Simulation summary

| compound | space group | method | volume [Å³ per atom] |
|---|---|---|---|
| KBaInBr$_{4}$ | Pnma | r²SCAN+rVV10 | 36 |